Calculated properties

When La$_4$Ti$_3$O$_{12}$ (R$\bar{3}$, #148) is calculated with DFT (r2SCAN), the α$_a$ (300 K) is 6.7 ppm/°C, the b-axis CTE at 300 K is 6.7 ppm/°C and the axial thermal expansivity α$_c$ at 300 K is 18.0 ppm/°C.
When ordered Cd$_{0.5}$Zn$_{0.5}$Te (P$\bar{4}$m2, #115) is calculated with r2SCAN+rVV10, the α$_a$ (300 K) is 7.9 ppm/°C, the b-axis CTE at 300 K is 7.9 ppm/°C and the axial thermal expansivity α$_c$ at 300 K is 5.3 ppm/°C.